Heusler Co2MnSi, (110)-oriented surface, 5.8 Å thin film by LDA (remark: doubtful) -> density of states within about 0.2 eV of the Fermi level 0.860 states/eV per atom, spin polarisation near the Fermi level 20.73 %
PdHg, (110) surface slab, ca. 11 Å thick, outermost mercury exchanged for indium by WC (remark: doubtful) -> density of states within about 0.2 eV of the Fermi level 0.367 states/eV per atom